Formula	Symmetry	System	Theory	Remark	Electron effective mass m* [mₑ]
Mg2ZnCdTe4	P-4m2	1 + 1 superlattice	mBJ	-	0.21
Sn₄TeSeS₆	#5	1 + 1 superlattice	LDA	-	0.32
CuPt-ordered AlGaAs₂	-	-	RPBE	-	0.06
MgSrCa₂Si₂	#26	1 + 1 superlattice	LDA	doubtful: the gap is so narrow that the bands may be inverted	0.67
Ti₂PbBaO₆	#26	2 + 2 superlattice	GLLB-SC	-	0.94
BiLiTe₂	#141	-	r2SCAN	-	0.06
PdAs2	C2/c	-	GLLB-SC	doubtful: the k-points may have missed a band edge, or a crossing of bands	0.17
FeSeS	#18	2 + 2 superlattice	PBE+U	-	0.63
Zn₂HgCdSe₄	#156	1 + 1 superlattice	mBJ	-	0.15
PtK₂Se₂	#71	-	PBE	-	0.49
Sn₂ZrHfS₄Se₄	#156	1 + 1 superlattice	GLLB-SC	-	0.49
SnCaF₂I₂	#99	-	rev-vdW-DF2	-	0.42
Al4P2AsSb	Cm	-	PBEsol	doubtful	0.32
Mg₂TeSe	#123	1 + 1 superlattice	GLLB-SC	-	0.28
Zn₂HgCdS₂Se₂	#156	2 + 2 superlattice	PBEsol	-	0.07
3R-AgScO₂	-	-	PBEsol	-	0.58
GeSiAs2O	Cc	-	PBEsol	-	0.35
Ga₄P₃As	#38	-	mBJ	doubtful	0.21
HgCdMgTe₃	#44	-	PBEsol	-	0.06
Ga₃Al₃P₂As₄	#115	1 + 1 superlattice	PBE+D3	doubtful	0.16
InSc₂N₃	#71	-	PBE	-	0.43
ZrSnS2Se2	C2	1 + 1 superlattice	LDA	-	0.66
GaInPAs	#25	1 + 1 superlattice	PBEsol	doubtful: the gap is so narrow that the bands may be inverted	0.03
GaAlInN₃	#25	1 + 1 superlattice	r²SCAN+rVV10	-	0.17